First-principles data

crystal; system; theory; remark; metastable transition level above valence band (+4/+3) [eV]; metastable transition level below conduction band (+4/+3) [eV]
baddeleyite (ZrO2); pair made of a Sr dopant on a Zr site and a C dopant on an O site; DFT-HSE06; "C_O–Sr_Zr(+4) is lower with its parts further apart; the host may rearrange around C_O–Sr_Zr(+4); C_O–Sr_Zr(+4) may not be converged"; 3.26; 1.95